Computed values

the reaction MoO(OH)* → MoO* + OH* on Mo/Si-terminated tetragonal MoSi2(110) by optB88-vdW//rev-vdW-DF2 (remark: the same calculation in rev-vdW-DF2 missed its lab check) => barrier height from the adsorbed reactant to the transition state 1.71 eV
CH_ad → C<sub>ad</sub> + H_ad on the (111) surface of Ir by RPBE//rev-vdW-DF2 => barrier height from the adsorbed reactant to the transition state 1.17 eV
reaction SiBr2Cl* → SiBrCl* + Br* on Si-terminated ZrSi2(021) (axes c < a < b) by r2SCAN+rVV10//rev-vdW-DF2 (remark: the same calculation in rev-vdW-DF2 missed its lab check) => barrier height from the adsorbed reactant to the transition state 0.28 eV
the reaction MoN(CO)* → Mo(CO)* + N* on Mo(110) by r2SCAN+rVV10//rev-vdW-DF2 (remark: the same calculation in rev-vdW-DF2 missed its lab check) => barrier height from the adsorbed reactant to the transition state 0.63 eV
decomposition of surface-bound Ru(cyclo-C(CH<sub>2</sub>)CHCHCHCH) to adsorbed Ru and adsorbed cyclo-C(CH<sub>2</sub>)CHCHCHCH on ruthenium (0001) by rev-vdW-DF2 (remark: this method missed its lab check; DFT didn't follow the whole path) => barrier height from the adsorbed reactant to the transition state 0.46 eV
decomposition of surface-bound CHCHCHCHCH to surface-bound CHCHCH and C<sub>2</sub>H<sub>2</sub> on silicon-terminated CoSi<sub>2</sub>(111) by RPBE//rev-vdW-DF2 => barrier height from the adsorbed reactant to the transition state 0.91 eV
surface dissociation step AlClI<sub>2</sub>* + * → AlI<sub>2</sub>* + Cl* on Al/Ir-terminated IrAl(110) by rev-vdW-DF2 (remark: this method missed its lab check; further bonds break past the saddle) => barrier height from the adsorbed reactant to the transition state 0.79 eV, transition-state energy relative to the gas-phase reactant -2.43 eV
the reaction Ta(CH3)Cl2* → TaCl2* + CH3* on Al-terminated Al3Ta(110) by rev-vdW-DF2 (remark: this method missed its lab check) => barrier height from the adsorbed reactant to the transition state 0.62 eV
SiClI_ads → SiCl_ads + I_ads on silicon-terminated Mo<sub>3</sub>Si(110) by r2SCAN+rVV10//rev-vdW-DF2 (remark: the same calculation in rev-vdW-DF2 missed its lab check) => barrier height from the adsorbed reactant to the transition state 0.19 eV
the reaction Si3H8* → SiH3SiHSiH3* + H* on Ni/Si-terminated NiSi(010) (axes b < a < c) by optB88-vdW//rev-vdW-DF2 (remark: the same calculation in rev-vdW-DF2 missed its lab check; an adsorbate has partly split; further bonds break past the saddle) => barrier height from the adsorbed reactant to the transition state 0.21 eV
loss of one H atom from adsorbed Rh(C<sub>2</sub>H<sub>5</sub>)Cl<sub>2</sub> to the Rh(111) surface, leaving Rh(C<sub>2</sub>H<sub>4</sub>)Cl<sub>2</sub>* and H* by r2SCAN+rVV10//rev-vdW-DF2 (remark: the same calculation in rev-vdW-DF2 missed its lab check; the slab's lower magnetic state isn't used) => barrier height from the adsorbed reactant to the transition state 0.61 eV
the reaction SiBrCl2* → SiBrCl* + Cl* on Si/Ti-terminated C54-TiSi2(131) (axes a < b < c) by RPBE//rev-vdW-DF2 => barrier height from the adsorbed reactant to the transition state 0.17 eV
SiCl<sub>3</sub>CH<sub>3</sub>(ads) → SiCl<sub>2</sub>CH<sub>3</sub>(ads) + Cl(ads) on Ni-terminated δ-Ni<sub>2</sub>Si(100) (axes b < a < c) by RPBE//rev-vdW-DF2 => barrier height from the adsorbed reactant to the transition state 0.66 eV, transition-state energy relative to the gas-phase reactant 0.62 eV
surface reaction Pt(PF<sub>3</sub>)<sub>4</sub>(a) → Pt(PF<sub>3</sub>)<sub>3</sub>(a) + PF<sub>3</sub>(a) over Si-terminated PtSi(011) (axes b < a < c) by RPBE//rev-vdW-DF2 (remark: DFT didn't follow the whole path; the reactant is unbound in this method, so this means little) => barrier height from the adsorbed reactant to the transition state 1.14 eV
SiF<sub>2</sub>I* ⟶ SiF<sub>2</sub>* + I* dissociation on the mixed Ru/Si-terminated (110) facet of RuSi (CsCl type) by optB88-vdW//rev-vdW-DF2 (remark: the same calculation in rev-vdW-DF2 missed its lab check) => barrier height from the adsorbed reactant to the transition state 0.26 eV
the reaction AlH2(N(CH3)3)* → AlH(N(CH3)3)* + H* on Al/Sc-terminated Al3Sc(111) by RPBE//rev-vdW-DF2 => barrier height from the adsorbed reactant to the transition state 0.42 eV
reaction Cu(CF3C(O)CC(CF3)O)(hfac)* → Cu(hfac)* + CF3C(O)CC(CF3)O* on Al-terminated θ-CuAl2(001), hfac: hexafluoroacetylacetonate by optB88-vdW//rev-vdW-DF2 (remark: the same calculation in rev-vdW-DF2 missed its lab check; the saddle has no imaginary mode on a rigid slab; the surface itself rearranges; further bonds break past the saddle) => barrier height from the adsorbed reactant to the transition state 0.72 eV
reaction Ta((CH3)3CN)(N(CH3)2)(NH)* → Ta((CH3)3CN)(N(CH3)2)* + NH* on N-terminated ε-TaN(10-11) by RPBE//rev-vdW-DF2 => barrier height from the adsorbed reactant to the transition state 1.24 eV
surface reaction AlF(ads) → Al(ads) + F(ads) on W(110) by rev-vdW-DF2 (remark: this method missed its lab check) => barrier height from the adsorbed reactant to the transition state 1.11 eV, transition-state energy relative to the gas-phase reactant -1.54 eV
reaction (Cp)* → CHCHCHCHCH* on Si-terminated NbSi2(10-12) by r2SCAN+rVV10//rev-vdW-DF2 (remark: the same calculation in rev-vdW-DF2 missed its lab check) => barrier height from the adsorbed reactant to the transition state 1.27 eV
loss of one H atom from adsorbed OCHNCHO to the Cu(111) surface, leaving OCHNCO* and H* by optB88-vdW//rev-vdW-DF2 (remark: the same calculation in rev-vdW-DF2 missed its lab check) => barrier height from the adsorbed reactant to the transition state 1.55 eV
the reaction Ti(NH)Br2* → TiBr2* + NH* on N/Ti-terminated TiN(100) by r2SCAN+rVV10//rev-vdW-DF2 (remark: the same calculation in rev-vdW-DF2 missed its lab check; the saddle has no imaginary mode on a rigid slab; the barrier may be too low, as DFT didn't follow the whole path) => barrier height from the adsorbed reactant to the transition state 2.64 eV
N(CH<sub>3</sub>)<sub>2</sub> ligand loss from Al(N(CH<sub>3</sub>)<sub>2</sub>)(CH<sub>3</sub>)* to give Al(CH<sub>3</sub>)* and N(CH<sub>3</sub>)<sub>2</sub>* on aluminum-terminated γ-TiAl(110) by optB88-vdW//rev-vdW-DF2 (remark: the same calculation in rev-vdW-DF2 missed its lab check) => barrier height from the adsorbed reactant to the transition state 0.71 eV
the reaction CH3NH2* → CH2NH2* + H* on Ni(111) by optB88-vdW//rev-vdW-DF2 (remark: the same calculation in rev-vdW-DF2 missed its lab check) => barrier height from the adsorbed reactant to the transition state 1.00 eV, transition-state energy relative to the gas-phase reactant -0.18 eV
reaction RuO4* → RuO3* + O* on Al-terminated RuAl(100) precovered with 2.8 CH3 per nm², A = 1.07 nm² by optB88-vdW//rev-vdW-DF2 (remark: the same calculation in rev-vdW-DF2 missed its lab check on clean surfaces' barriers; the surface itself rearranges; the barrier may be too high, as the path starts above the reactants' lowest state) => barrier height from the adsorbed reactant to the transition state 1.07 eV
splitting of Co(C<sub>2</sub>H<sub>4</sub>)Cl* into CoCl* + C<sub>2</sub>H<sub>4</sub>* on the mixed aluminum/cobalt-terminated CoAl(110) surface by RPBE//rev-vdW-DF2 (remark: the top lies below the separated reactants or products) => barrier height from the adsorbed reactant to the transition state -0.11 eV
the reaction cyclo[CH2CHCHCHCHCH]* → C6H6* + H* on Si-terminated tetragonal WSi2(112) by r2SCAN+rVV10//rev-vdW-DF2 (remark: the same calculation in rev-vdW-DF2 missed its lab check) => barrier height from the adsorbed reactant to the transition state 0.85 eV
Mo(NH)F<sub>3</sub>*-to-Mo(HF)NF<sub>2</sub>* conversion on Mo/N-terminated beta-Mo<sub>2</sub>N(001) by rev-vdW-DF2 (remark: this method missed its lab check) => barrier height from the adsorbed reactant to the transition state 2.11 eV
elementary step *SiCl<sub>3</sub>N(C(CH<sub>3</sub>)(NCH(CH<sub>3</sub>)<sub>2</sub>))(CH(CH<sub>3</sub>)<sub>2</sub>) → *iPr-amd + *SiCl<sub>3</sub> on CoSi(100) (Co/Si-terminated), iPr-amd: N,N'-diisopropylacetamidinate by r2SCAN+rVV10//rev-vdW-DF2 (remark: the same calculation in rev-vdW-DF2 missed its lab check; a lower, chelated state may have been missed; only an estimate, as no saddle converged; the slab's lower magnetic state isn't used; further bonds break past the saddle) => barrier height from the adsorbed reactant to the transition state 0.79 eV
splitting of CH<sub>3</sub>CH(CH<sub>3</sub>)NCCH<sub>2</sub>* into CH<sub>3</sub>CH(CH<sub>3</sub>)N* + CH<sub>2</sub>C* on the mixed aluminum/nickel-terminated NiAl(110) surface by r2SCAN+rVV10//rev-vdW-DF2 (remark: the same calculation in rev-vdW-DF2 missed its lab check) => barrier height from the adsorbed reactant to the transition state 1.01 eV, transition-state energy relative to the gas-phase reactant -1.12 eV